{"compound": "V2Nb3MoC4", "space_group": "P3m1", "method": "PET-OMat-S (machine-learned potential)", "remark": "without LO-TO splitting", "highest zone-center phonon frequency [cm-1]": 643}
{"compound": "MnFeIn", "space_group": "Pnma", "method": "DFT-r2SCAN", "remark": "without LO-TO splitting", "highest zone-center phonon frequency [cm-1]": 239}